Computed values

When tetragonal (P42/nmc) Hf0.5Zr0.5O2 with Lu on 6.25% of the cation sites and compensating vacancies on 1.56% of the O sites (clamped to the polar phase's (001) plane at 0% biaxial strain, in its own lowest orientation, one quasi-random Hf15Zr15Lu2O63 cell) is calculated with r²SCAN (remark: the same calculation in r2SCAN+rVV10 missed its lab check; the tetragonal cell is distorted, and is tetragonal only on average), the energy relative to the polar Pca21 film is 34.6 meV per formula unit.
When the orthorhombic antipolar polymorph of HfO2 with Pbca symmetry (in-plane cell vectors of the polar phase's (101) plane scaled by +3% biaxial strain, own orientation of lowest energy) is calculated with PBEsol (remark: not checked against measurements), the energy relative to the polar Pca21 film is -7.9 meV per formula unit.
When Ga-substituted m-phase ZrO2 (P21/c) with a Ga cation fraction of 6.25% and a compensating O-vacancy fraction of 1.56% (-3% biaxial strain relative to the polar phase's (001) plane, lowest-energy orientation for this phase, one Zr30Ga2O63 SQS cell) is calculated with r2SCAN+rVV10 (remark: not checked against measurements), the energy relative to the polar Pca21 film is -25.0 meV per formula unit.
We ran PBEsol on tetragonal P42/nmc Hf0.5Zr0.5O2 with N occupying 3.12% of anion sites and compensating V_O on 1.56% of O sites (-2% biaxial strain relative to the polar phase's (111) plane, lowest-energy orientation for this phase, one Hf16Zr16O61N2 SQS cell) (remark: the same calculation in r2SCAN+rVV10 missed its lab check) and found that its energy relative to the polar Pca21 film is 6.4 meV per formula unit.
We ran r2SCAN+rVV10 on Sn:Hf0.5Zr0.5O2 in the antipolar Pbca phase, 6.25 cation% Sn (+2% biaxial strain relative to the polar phase's (001) plane, lowest-energy orientation for this phase, one Hf15Zr15Sn2O64 SQS cell) (remark: not checked against measurements) and found that its energy relative to the polar Pca21 film is -16.4 meV per formula unit.
We ran HSE06 on r2SCAN+rVV10 geometries on ZrO2 (Pca2₁) doped with Ce at 6.25% of the cation sublattice (+3% biaxial strain relative to the polar phase's (001) plane, lowest-energy orientation for this phase, one Zr30Ce2O64 SQS cell) (remark: not checked against measurements) and found that its energy relative to the polar Pca21 film is -21.3 meV per formula unit.
When Nd-substituted m-phase ZrO2 (P21/c) with a Nd cation fraction of 6.25% and a compensating O-vacancy fraction of 1.56% (0% biaxial strain relative to the polar phase's (001) plane, lowest-energy orientation for this phase, one Zr30Nd2O63 SQS cell) is calculated with r2SCAN+rVV10 (remark: not checked against measurements), the energy relative to the polar Pca21 film is -10.1 meV per formula unit.
When tetragonal HfO2:Ce (P42/nmc, Ce at 12.5% of cations) (-2% biaxial strain relative to the polar phase's (111) plane, lowest-energy orientation for this phase, one Hf28Ce4O64 SQS cell) is calculated with PBEsol (remark: the same calculation in r2SCAN+rVV10 missed its lab check; the tetragonal cell is distorted, and is tetragonal only on average), the energy relative to the polar Pca21 film is 18.6 meV per formula unit.
When antipolar o-ZrO2 (Pbca) with 12.5% Sc cation substitution compensated by 3.12% vacancies on the O sublattice (-2% biaxial strain relative to the polar phase's (001) plane, lowest-energy orientation for this phase, one Zr28Sc4O62 SQS cell) is calculated with r²SCAN (remark: not checked against measurements; the polar phase is strongly distorted), the energy relative to the polar Pca21 film is -30.0 meV per formula unit.
When antipolar o-ZrO2 (Pbca) with 6.25% Ca cation substitution compensated by 3.12% vacancies on the O sublattice (+2% biaxial strain relative to the polar phase's (001) plane, lowest-energy orientation for this phase, one Zr30Ca2O62 SQS cell) is calculated with r2SCAN+rVV10 (remark: not checked against measurements; the polar phase is strongly distorted), the energy relative to the polar Pca21 film is -35.8 meV per formula unit.
We ran r²SCAN on polar orthorhombic ZrO2 (space group 29) with cation-site Lu at 6.25% and compensating O vacancies on 1.56% of the O sublattice (+2% biaxial strain relative to the polar phase's (001) plane, lowest-energy orientation for this phase, one Zr30Lu2O63 SQS cell) (remark: not checked against measurements) and found that its energy relative to the polar Pca21 film is -13.9 meV per formula unit.
When m-phase HfO2 (P21/c) containing lanthanum at 6.25% and niobium at 6.25% of all cations (0% biaxial strain relative to the polar phase's (001) plane, lowest-energy orientation for this phase, one Hf28La2Nb2O64 SQS cell) is calculated with r²SCAN (remark: not checked against measurements), the energy relative to the polar Pca21 film is -31.5 meV per formula unit.
We ran LDA on polar orthorhombic (Pca21) ZrO2 with Zn on 3.12% of the cation sites and compensating vacancies on 1.56% of the O sites (clamped to the polar phase's (001) plane at -2% biaxial strain, in its own lowest orientation, one quasi-random Zr31ZnO63 cell) (remark: not checked against measurements) and found that its energy relative to the polar Pca21 film is -24.7 meV per formula unit.
When orthorhombic Pca2₁ ZrO2 (in-plane cell vectors of the polar phase's (101) plane scaled by -1% biaxial strain, own orientation of lowest energy) is calculated with r2SCAN+rVV10 (remark: not checked against measurements), the energy relative to the polar Pca21 film is 0.0 meV per formula unit.
When antipolar o-HfO2 (Pbca) with 12.5% Sc cation substitution compensated by 3.12% vacancies on the O sublattice (+2% biaxial strain relative to the polar phase's (111) plane, lowest-energy orientation for this phase, one Hf28Sc4O62 SQS cell) is calculated with r2SCAN+rVV10 (remark: not checked against measurements), the energy relative to the polar Pca21 film is -5.7 meV per formula unit.
When monoclinic (P21/c) HfO2 with Ce on 6.25% of the cation sites (clamped to the polar phase's (001) plane at +3% biaxial strain, in its own lowest orientation, one quasi-random Hf30Ce2O64 cell) is calculated with HSE06 on r2SCAN+rVV10 geometries (remark: not checked against measurements), the energy relative to the polar Pca21 film is -114.1 meV per formula unit.